amorphous SiO₂ terminated by -OSi(CH₃)₃ at 2.1 nm⁻² and -OH at 2.1 nm⁻², etch step (*O)3Si(OSi(CH3)3) + HF(g) + HF(g) → (*O)3SiF + HF(g) + Si(CH3)3(OH)(g) (HF replacing OSi(CH3)3, with a second HF as the proton's relay), Si site, reactant r(Si-O) = 1.59, 1.61, 1.65, 1.65 Å, rupture of the 1.59 Å bond, A_cell = 1.45 nm² / r2SCAN+rVV10 (remark: one patch of a glass that a learned potential made; one site of one small amorphous model; the product has a lower form) / bond length d_Si–F in the product for the bond formed in the reaction 1.57 angstrom